DFT results

When the reaction Mo(CO)3(cht·H)* + H2 → Mo(CO)2(cht·H)(H2)* + CO on amorphous TiO2 surface with 4.1 OH per nm², after Mo(cht)(CO)3 adsorption via H transfer from O-H* to cht, giving O-Mo(CO)3(cht·H)* (cell footprint 1.46 nm², gas pressure set to 10 Pa) is calculated with transition-state theory on optB88-vdW//r²SCAN+rVV10 (remark: not checked against measurements; a lower path may exist; one patch of a glass that a learned potential made; the ligand could probably leave far faster unaided), the Arrhenius activation energy of the reaction from the adsorbed state (250 °C) is 0.90 eV, the log10 of the rate constant of the reaction from the adsorbed state in s⁻¹ (250 °C) is 8.5 and the log10 of the reaction probability per collision (250 °C) is -9.9.
When (1,3-cyclohexadiene)(p-cymene)ruthenium adsorbed on a full inhibitor layer of acetic acid (bound by AcOH → C2H3O2* + ½ H2; 5.6 per nm²), less one molecule per cell, on clean (100) surface of TiN (1.78 nm² periodic slab model) is calculated with optB88-vdW//r²SCAN+rVV10 (remark: not checked against measurements), the molecular adsorption energy (negative if bound) is -1.27 eV.
When H2 adsorbed on amorphous Si3N4 with 4.3 NH2 and 4.3 NH per nm², carrying the product of N-H* + Ru(EtCp)(NC4H4) → N-Ru(EtCp)* + pyrrole (1.16 nm² cell) is calculated with r²SCAN+rVV10 (remark: not checked against measurements; one patch of a glass that a learned potential made; the precursor's own reaction is doubtful; the slab has a lower form), the molecular adsorption energy (negative if bound) is -0.10 eV.
When methoxo(methyl)bis(methylcyclopentadienyl)hafnium adsorbed on unpassivated a-HfO$_{2}$ slab without adsorbates (at a gas pressure of 10 Pa, in a 1.19 nm² simulation cell) is calculated with transition-state theory on rev-vdW-DF2//r²SCAN+rVV10 (remark: this method missed its lab check on desorption; crowded by its periodic images; one patch of a glass that a learned potential made; the adsorbed molecule has a nearly broken bond), the log10 of the equilibrium fractional coverage by the intact molecule, ignoring reactions (250 °C) is 0.0.
When the reaction Ru(chd)(CO)3 → Ru(CO)3* + chd* (Ru(chd)(CO)3 = tricarbonyl(1,3-cyclohexadiene)ruthenium) at a full inhibitor layer of acetylacetone (enol) (bound by Hacac → C5H7O2* + ½ H2; 2.7 per nm²), less one molecule per cell, on clean (111) facet of Cu (at a gas pressure of 10 Pa, in a 1.48 nm² simulation cell) is calculated with transition-state theory on r²SCAN+rVV10 (remark: not checked against measurements; a higher saddle may lie on the way; the inhibitors move aside, over an unknown barrier; with estimated vibrations), the log10 of the prefactor of the reaction from the adsorbed state in s⁻¹ (250 °C) is 13.1 and the log10 of the rate constant of the reaction from the adsorbed state in s⁻¹ (250 °C) is 8.0.
We ran transition-state theory on r²SCAN+rVV10 on the reaction HfCl4 → HfCl3* + Cl* at a full inhibitor layer of aniline (bound by aniline + OH* → C6H6N* + H2O; 3.3 per nm²) on hydroxylated hexagonal La$_{2}$O$_{3}$(0001) (10.0 OH/nm²) (at a gas pressure of 10 Pa, in a 1.20 nm² simulation cell) (remark: not checked against measurements; from a constrained structure, not a true saddle; other bonds change too; the slab has a lower form; the surface has many forms, and lower ones may exist; the top may be a constrained point on the way into the layer; with estimated vibrations) and found that its log10 of the prefactor of the reaction from the adsorbed state in s⁻¹ (250 °C) is 13.1 and its log10 of the rate constant of the reaction from the adsorbed state in s⁻¹ (250 °C) is 5.2.
When Mo(CO)6 adsorbed on a full inhibitor layer of diethyl sulfide (bound by Et2S → C2H5S* + C2H5*; 2.6 per nm²), less one molecule per cell, on clean (110) facet of Mo (at a gas pressure of 10 Pa, in a 1.54 nm² simulation cell) is calculated with transition-state theory on rev-vdW-DF2//r²SCAN+rVV10 (remark: not checked against measurements; the adsorbed molecule has taken so much charge that it has all but reacted; the inhibitors move aside, over an unknown barrier; the reference layer relaxed to a lower form; with estimated vibrations), the log10 of the equilibrium fractional coverage by the intact molecule, ignoring reactions (250 °C) is 0.0.
We ran HSE06-D3(BJ)//r²SCAN+rVV10 on the reaction MoCl5 → MoCl4* + Cl* at a full inhibitor layer of butylphosphonic acid (bound by BuPO3H2 → PC4H10O3* + H*; 2.8 per nm²) on wurtzite-structure (B4) CoO(0001) with 5.7 bridging OH per nm², standing in for the native oxide of cobalt (1.40 nm² periodic slab model) (remark: not checked against measurements; a product has no bond to the surface, and might desorb; other bonds change too) and found that its reaction energy (from the separated reactants to the adsorbed products) is -2.46 eV.
When bis(ethylcyclopentadienyl)ruthenium adsorbed on a full inhibitor layer of 1,3-diisopropylimidazol-2-ylidene (bound by IiPr → C9H15N2* + ½ H2; 1.9 per nm²), less one molecule per cell, on clean (0001) facet of Ru (1.57 nm² periodic slab model) is calculated with transition-state theory on r²SCAN+rVV10 (remark: not checked against measurements; with estimated vibrations), the Arrhenius activation energy of molecular desorption (250 °C) is 1.06 eV, the log10 of the prefactor of molecular desorption in s⁻¹ (250 °C) is 18.5, the log10 of the rate constant of molecular desorption in s⁻¹ (150 °C) is 5.8, the log10 of the rate constant of molecular desorption in s⁻¹ (250 °C) is 8.3 and the log10 of the rate constant of molecular desorption in s⁻¹ (350 °C) is 9.9.
When the reaction Mo(PhEt)2 → C16H19Mo* + H* (by C-H scission; Mo(PhEt)2 = bis(ethylbenzene)molybdenum) at a full inhibitor layer of butanethiol (bound by BuSH → C4H9S* + ½ H2; 6.1 per nm²) on clean (110) facet of W (at a gas pressure of 10 Pa, in a 1.48 nm² simulation cell) is calculated with transition-state theory on rev-vdW-DF2//r²SCAN+rVV10 (remark: not checked against measurements; a structure isn't fully relaxed; from a constrained structure, not a true saddle; the final products' energy is unknown; the inhibitors move aside, over an unknown barrier; with estimated vibrations), the log10 of the net rate per site in s⁻¹, ignoring competing reactions (150 °C) is -71.9, the log10 of the net rate per site in s⁻¹, ignoring competing reactions (250 °C) is -58.7 and the log10 of the net rate per site in s⁻¹, ignoring competing reactions (350 °C) is -49.7.
When HfCl4 adsorbed on a full inhibitor layer of pyridine (bound by pyridine → C5H4N* + H*; 3.8 per nm²), less one molecule per cell, on clean C54-TiSi$_{2}$(001) surface (at a gas pressure of 10 Pa, in a 1.57 nm² simulation cell) is calculated with transition-state theory on r²SCAN+rVV10 (remark: not checked against measurements; the slab has a lower form; with estimated vibrations), the log10 of the equilibrium fractional coverage by the intact molecule, ignoring reactions (250 °C) is 0.0.
When the reaction Hf(NMe2)4 → C8H23HfN4* + H* (by C-H scission; Hf(NMe2)4 = tetrakis(dimethylamido)hafnium) at a full inhibitor layer of aniline (bound by aniline → aniline*; 1.3 per nm²) on clean (111) facet of Ir (at a gas pressure of 10 Pa, in a 1.59 nm² simulation cell) is calculated with transition-state theory on rev-vdW-DF2//r²SCAN+rVV10 (remark: not checked against measurements; an unconfirmed saddle; assumes that the H is carried off; with estimated vibrations), the log10 of the net rate per site in s⁻¹, ignoring competing reactions (150 °C) is -2.8, the log10 of the net rate per site in s⁻¹, ignoring competing reactions (250 °C) is -3.7 and the log10 of the net rate per site in s⁻¹, ignoring competing reactions (350 °C) is -4.3.
We ran transition-state theory on rev-vdW-DF2//r²SCAN+rVV10 on the reaction [C6H5O]* + MoCl5 → Cl* + [C6H5O]MoCl4 at a full inhibitor layer of phenol (bound by phenol + OH* → C6H5O* + H2O; 4.1 per nm²), less one molecule per cell, on amorphous SiO2 with 4.1 OH per nm² (1.45 nm² cell, gas at 10 Pa) (remark: not checked against measurements; an unconfirmed saddle; one patch of a glass that a learned potential made; the slab has a lower form; with estimated vibrations) and found that its Arrhenius activation energy of the reaction from the adsorbed state (400 °C) is 1.52 eV, its log10 of the rate constant of the reaction from the adsorbed state in s⁻¹ (400 °C) is -0.1, its log10 of the reverse rate constant in s⁻¹ (400 °C) is 2.2 and its log10 of the reaction probability per collision (400 °C) is -13.1.
We ran optB88-vdW//r²SCAN+rVV10 on the reaction MoCl5 → MoCl4* + Cl* at a full inhibitor layer of (dimethylamino)dimethyl(3,3,3-trifluoropropyl)silane (bound by SiMe2(C2H4CF3)(NMe2) + H* → SiC5H10F3* + C2H7N; 1.8 per nm²) on OH-terminated amorphous Al$_{2}$O$_{3}$ (7.2 OH nm⁻²) (1.11 nm² periodic slab model) (remark: not checked against measurements; a product has no bond to the surface, and might desorb; a surface atom is drawn up, over an unknown barrier; one patch of a glass that a learned potential made; other bonds change too; the slab has a lower form) and found that its reaction energy (from the separated reactants to the adsorbed products) is -1.56 eV.
When the reaction Mo(C6H6)(C6H6·H)* + H2 → MoH(C6H6)(C6H6·H)* + H* (with that H on an atom that held the fragment) on amorphous Ta2O5 with 4.7 OH per nm², carrying the product of O-H* + Mo(C6H6)2 → O-Mo(C6H6)(C6H6·H)* (1.27 nm² cell, gas at 10 Pa) is calculated with transition-state theory on ωB97M-V//r²SCAN+rVV10 (remark: not checked against measurements; a by-product's leaving isn't counted; a lower path may exist; a product has no bond to the surface, and might desorb; one patch of a glass that a learned potential made; other bonds change too; the product can fall back, so it assumes a further step that takes 1 s; the slab has a lower form; with estimated vibrations), the log10 of the net rate per site in s⁻¹, ignoring competing reactions (150 °C) is -11.6, the log10 of the net rate per site in s⁻¹, ignoring competing reactions (250 °C) is -10.8, the log10 of the net rate per site in s⁻¹, ignoring competing reactions (350 °C) is -10.7 and the log10 of the net rate per site in s⁻¹, ignoring competing reactions (450 °C) is -10.6.
When the reaction [C6H5N]H* + Ru(EtCp)2 → [C6H5N]Ru(EtCp)* + EtCpH (Ru(EtCp)2 = bis(ethylcyclopentadienyl)ruthenium) at a full inhibitor layer of aniline (bound by aniline + OH* → C6H6N* + H2O; 3.8 per nm²), less one molecule per cell, on disordered RuO$_{2}$ layer on Ru(0001), with 3.8 OH per nm² (a model of ruthenium's native oxide) (at a gas pressure of 10 Pa, in a 1.57 nm² simulation cell) is calculated with transition-state theory on r²SCAN+rVV10 (remark: not checked against measurements; one patch of a glass that a learned potential made; with estimated vibrations), the log10 of the prefactor of the reaction from the adsorbed state in s⁻¹ (250 °C) is 13.5 and the log10 of the rate constant of the reaction from the adsorbed state in s⁻¹ (250 °C) is -16.7.
When the reaction Ru(EtCp)2 → C14H17Ru* + H* (by C-H scission; Ru(EtCp)2 = bis(ethylcyclopentadienyl)ruthenium) at a full inhibitor layer of butanethiol (bound by BuSH → C4H9S* + H*; 2.5 per nm²) on clean (100) surface of TiC (1.21 nm² periodic slab model) is calculated with r²SCAN+rVV10 (remark: an unconfirmed saddle), the reacting C-H distance at the transition state is 1.28 Å, the reacting H-Ti distance at the transition state is 3.10 Å and the reacting C-C distance at the transition state is 1.52 Å.
We ran transition-state theory on r²SCAN+rVV10 (no better than guessing on published processes) on the initial uptake of dimethylbis(methylcyclopentadienyl)hafnium with no inhibitor on bare Cu(111) versus amorphous SiO2 with 4.1 OH per nm² (precursor at 10 Pa) (remark: this method missed its lab check on sticking probabilities; first steps on ideal surfaces, not a film's selectivity; one patch of a glass that a learned potential made; the limits are for a further step that takes 1 s or no time; the slab has a lower form; this approach missed its lab check on selectivity; uptake on Cu(111) may be too high) and found that its lower limit of log10 of the uptake rate on Cu(111) over that on SiO2 (150 °C) is -3.9, its lower limit of log10 of the uptake rate on Cu(111) over that on SiO2 (250 °C) is -2.9, its lower limit of log10 of the uptake rate on Cu(111) over that on SiO2 (350 °C) is -2.1, its upper limit of log10 of the uptake rate on Cu(111) over that on SiO2 (150 °C) is 0.7, its upper limit of log10 of the uptake rate on Cu(111) over that on SiO2 (250 °C) is -0.4 and its upper limit of log10 of the uptake rate on Cu(111) over that on SiO2 (350 °C) is -0.4.
We ran transition-state theory on optB88-vdW//r²SCAN+rVV10 (no better than guessing on published processes) on the initial uptake of HfCl4 with no inhibitor on bare tetragonal W2N(001), of the β-Mo2N type versus amorphous SiO2 with 4.1 OH per nm² (partial pressure of the precursor: 10 Pa) (remark: r2SCAN+rVV10 missed its lab check on sticking probabilities; first steps on ideal surfaces, not a film's selectivity; one patch of a glass that a learned potential made; the slab has a lower form; this approach missed its lab check on selectivity; uptake on W2N(001) may be too high) and found that its log10 of the uptake rate on W2N(001) over that on SiO2 (150 °C) is 0.0, its log10 of the uptake rate on W2N(001) over that on SiO2 (250 °C) is 0.0 and its log10 of the uptake rate on W2N(001) over that on SiO2 (350 °C) is 0.1.
When the reaction O-H* + HfCl4 → O-HfCl3* + HCl at a full inhibitor layer of trimethoxy(propyl)silane (bound by Si(nPr)(OMe)3 + H* → SiC5H13O2* + CH4O; 2.0 per nm²) on amorphous WO$_{3}$ with an OH density of 4.1 nm⁻², as a model of native W oxide (at a gas pressure of 10 Pa, in a 1.46 nm² simulation cell) is calculated with transition-state theory on optB88-vdW//r²SCAN+rVV10 (remark: not checked against measurements; a higher saddle may lie on the way; an unconfirmed saddle; one patch of a glass that a learned potential made; with estimated vibrations), the Arrhenius activation energy of the reaction from the adsorbed state (250 °C) is 1.32 eV, the log10 of the rate constant of the reaction from the adsorbed state in s⁻¹ (250 °C) is 0.4, the log10 of the reverse rate constant in s⁻¹ (250 °C) is 4.5 and the log10 of the reaction probability per collision (250 °C) is -8.3.